Simulation summary

NbMoN(100) surface (space group #129), 12.3-Å-thick slab / HSE06 hybrid DFT (remark: doubtful: it includes the strain energy of another functional's geometry) / specific surface energy 3.33 J m-2
Mo2C(10-10) surface (space group #162), 18.0-Å-thick slab / PET-OMAD-S (machine-learned potential) / specific surface energy 3.34 J m-2
NaP (space group P212121), (001) surface, 15.1 Å film / r2SCAN+rVV10 (remark: doubtful: it includes the strain energy of another functional's geometry) / specific surface energy 0.43 J m-2
LaGaAl3(100) surface (space group #107), 6.4-Å-thick slab / BEEF-vdW (remark: doubtful: it includes the strain energy of another functional's geometry) / specific surface energy 0.98 J m-2
Ni2AuSn4(11-20) surface (space group #166), 4.2-Å-thick slab / HSE06 hybrid DFT (remark: doubtful: it includes the strain energy of another functional's geometry) / specific surface energy 0.86 J m-2
C54 RuAl2(001) surface, 4.4-Å-thick slab / r2SCAN meta-GGA / specific surface energy 1.98 J m-2
NiAs-type BaO(10-10) surface (space group #194), 16.2-Å-thick slab / BLYP (remark: doubtful: it includes the strain energy of another functional's geometry) / specific surface energy 0.67 J m-2
Ti4In2C(001) surface (space group #141), 6.4-Å-thick slab / r2SCAN+rVV10 / specific surface energy 1.36 J m-2
Cu6Al (space group R-3m), (11-20) surface, 6.5 Å film / HISS (remark: doubtful: it includes the strain energy of another functional's geometry) / specific surface energy 1.33 J m-2
In3Al2PAs4(100) surface (space group #44), 6.2-Å-thick slab / r2SCAN meta-GGA / specific surface energy 0.74 J m-2
Ta2W3Mo4(11-20) surface (space group #164), 8.9-Å-thick slab / DFT (PBEsol) / specific surface energy 3.27 J m-2
Ni2CuAl2 (space group R3m), (11-20) surface, 8.0 Å film / HSE06 hybrid DFT (remark: doubtful: it includes the strain energy of another functional's geometry) / specific surface energy 1.61 J m-2
NbCo2Cu (space group Fm-3m), (110) surface, 8.2 Å film / HSE06 hybrid DFT (remark: doubtful: it includes the strain energy of another functional's geometry) / specific surface energy 2.73 J m-2
Pt2ZnSi2(110) surface (space group #12), 8.2-Å-thick slab / optB88-vdW (remark: doubtful: it includes the strain energy of another functional's geometry) / specific surface energy 1.49 J m-2
CaSc4Zn5(110) surface (space group #123), 9.5-Å-thick slab / PET-OMat-S (machine-learned potential) / specific surface energy 1.00 J m-2
Y5HfP6(010) surface (space group #12), 17.6-Å-thick slab / DFT (PBEsol) / specific surface energy 1.58 J m-2